- NiFe₆Ge (space group C2/m, No. 12): DFT-r2SCAN ρλ along the worst axis 12.6 ×10⁻¹⁶ Ω m², spin polarization of the current 82 %
- Al₈Hf (space group I4/mmm, No. 139): DFT-r2SCAN ρλ along the worst axis 12.6 ×10⁻¹⁶ Ω m²
- Pd₂Ba₇Na₃ (space group Cmmm, No. 65): DFT-r2SCAN ρλ along the worst axis 53.0 ×10⁻¹⁶ Ω m²
- MgZn2-type Cd₂Yb: DFT-r2SCAN ρλ along the worst axis 19.6 ×10⁻¹⁶ Ω m²
- PdSr₂Ba (space group Cmcm, No. 63): r²SCAN+rVV10 ρλ along the worst axis 56.7 ×10⁻¹⁶ Ω m²
- Sc₆O₅N (space group C2/m, No. 12): DFT-r2SCAN ρλ along the worst axis 13.7 ×10⁻¹⁶ Ω m²
- Y₆AsP₂Se₃ (space group C2/m, No. 12): DFT-r2SCAN ρλ along the worst axis 29.0 ×10⁻¹⁶ Ω m²
- Au₂Pd₃Cr (space group Cmmm, No. 65): DFT-r2SCAN ρλ along the worst axis 16.7 ×10⁻¹⁶ Ω m²
- Co₃YLa (space group Cmcm, No. 63): DFT-r2SCAN ρλ along the worst axis 104 ×10⁻¹⁶ Ω m²
- Rh₅Hf₃ (space group Cmmm, No. 65): DFT-r2SCAN ρλ along the worst axis 20.4 ×10⁻¹⁶ Ω m²
- AlCu₃La₃ (space group Cmcm, No. 63): DFT-r2SCAN ρλ along the worst axis 24.7 ×10⁻¹⁶ Ω m²
- YTiTaIr2 (space group I-4m2): DFT-r2SCAN ρλ along the worst axis 19.0 ×10⁻¹⁶ Ω m²
- Ca2Pt3Ga (space group R-3m): DFT-r2SCAN ρλ along the worst axis 18.2 ×10⁻¹⁶ Ω m²
- Cs3Pb2CeSe6 (space group C2/m): r²SCAN+rVV10 ρλ along the worst axis 434 ×10⁻¹⁶ Ω m²
- Sc2IrAl (space group P4/mmm): DFT-r2SCAN ρλ along the worst axis 20.1 ×10⁻¹⁶ Ω m²
- AuYSi (space group P6̄m2, No. 187): DFT-r2SCAN ρλ along the worst axis 15.8 ×10⁻¹⁶ Ω m²
- Ba2Au6Ge (space group P-3m1): DFT-r2SCAN ρλ along the worst axis 24.6 ×10⁻¹⁶ Ω m²
- Ga₄AgPd₃Y₂ (space group P4̄m2, No. 115): DFT-r2SCAN ρλ along the worst axis 28.1 ×10⁻¹⁶ Ω m²
- Ir₂Y₃ (space group R3̄c, No. 167): DFT-r2SCAN ρλ along the worst axis 26.2 ×10⁻¹⁶ Ω m²
- Bi₄Pd₁₅Zr (space group P4/mmm, No. 123): DFT-r2SCAN ρλ along the worst axis 28.4 ×10⁻¹⁶ Ω m²
- BaPt3P (space group P4/nmm): DFT-r2SCAN ρλ along the worst axis 21.4 ×10⁻¹⁶ Ω m²
- C36 Laves phase Ni₂Mg: DFT-r2SCAN ρλ along the worst axis 23.7 ×10⁻¹⁶ Ω m², spin polarization of the current 11 %
- Al₃ZnZr₃Ge₂ (space group P6̄2m, No. 189): DFT-r2SCAN ρλ along the worst axis 31.9 ×10⁻¹⁶ Ω m²
- AuYSb₂ (space group P4/nmm, No. 129): DFT-r2SCAN ρλ along the worst axis 38.8 ×10⁻¹⁶ Ω m²